| Compound | Space group | Functional | r2SCAN E_g w/o SOC [eV] |
|---|---|---|---|
| LuBi2O4I | P4/mmm | r2SCAN meta-GGA | 1.81 |
| KZrF5·H2O | P2_1/c | r2SCAN meta-GGA | 6.78 |